am-InGaZnO4, H atom (of a hydroxyl; nearest O at 0.979 and 1.81 Å; its O has Zn at 1.93 Å (which has 4 O), In at 2.13 Å (6 O), Zn at 2.17 Å (5 O)) at interstitial H (charge +1; as a hydroxyl; nearest metals Zn at 2.2 Å, Zn at 2.4 Å, In at 2.5 Å, Ga at 2.7 Å and Ga at 2.8 Å) / HSE06 on r2SCAN geometries (remark: such values missed their lab check, which had only other elements; a learned potential made the glass) / C_Q(²H): 0.252 MHz / EFG tensor asymmetry: 0.05